Simulation summary

LDA predicts that NaInP2Se3S3 (P1) has an electron effective mass of 0.33 m_e.
r²SCAN gives ordered Cd0.25Hg0.25Zn0.5S (R3m) an electron effective mass of 0.14 m_e.
HSE gives PbCd3Zn2Se6 (Cm) an electron effective mass of 0.29 m_e.
mBJ predicts that InCdF3 (Pm-3m) has an electron effective mass of 0.60 m_e.
AM05 gives ScInZn2Rh2O8 (C2/m) an electron effective mass of 0.55 m_e.
LDA gives BeZnS2 (P3m1) an electron effective mass of 0.23 m_e.
r²SCAN gives BaLaCuS2Se (Cmcm) an electron effective mass of 0.71 m_e.
optB88-vdW predicts that rubidium tetrachloropalladate (Rb2PdCl4) (P4/mmm) has an electron effective mass of 1.04 m_e.